First-principles data

At the r²SCAN on HSE06 geometries level, Pt on Si's site next to interstitial Li in diamond cubic Si (Fd-3m) (charge 0, spin 1/2, about C1 symmetry, nucleus: Si with 1 Pt at 2.34 Å, 3 Si at 2.37 to 2.38 Å and 1 Li at 2.66 Å, 2.34 Å from the atom with the most spin) (remark: the ground state is unsure) shows a ∫(ρ↑ − ρ↓) dV over the atom's Voronoi cell of 0.001 electrons.
At the PBEsol on HSE06 geometries level, a Zr_Hf-F_O pair in m-hafnium(IV) oxide (charge 0, spin 1/2, on the O site with 3 Hf at a mean 2.08 Å, about C1 symmetry, nucleus: Hf with 7 O at 2.06 to 2.24 Å, 3.36 Å from the atom with the most spin) shows a ∫(ρ↑ − ρ↓) dV over the atom's Voronoi cell of 0.076 electrons.
At the PBEsol on HSE06 geometries level, a Hᵢ-Sc_Hf pair in hafnium zirconate (Pc) (polar orthorhombic phase, Hf and Zr in alternate (001) planes, charge -1, spin 1/2, about C1 symmetry, nucleus: Zr with 7 O at 2.06 to 2.30 Å, with the most spin) (remark: this charge is never the stable one) shows a ∫(ρ↑ − ρ↓) dV over the atom's Voronoi cell of 0.273 electrons.
According to DFT-HSE06, a Hf_Zr-Ga_Zr pair in monoclinic zirconium(IV) oxide (P2₁/c) (charge 0, spin 1/2, about C1 symmetry, nucleus: Zr with 7 O at 2.03 to 2.28 Å, 2.28 Å from the atom with the most spin) (remark: a lower, rearranged state exists) has a ∫(ρ↑ − ρ↓) dV over the atom's Voronoi cell of -0.011 electrons, a spin-up minus spin-down s occupation in the atom's PAW sphere of -0.002 electrons, an integrated p spin density inside the atomic PAW sphere of -0.001 electrons and a N_d↑ − N_d↓ in the atom's PAW sphere of -0.008 electrons.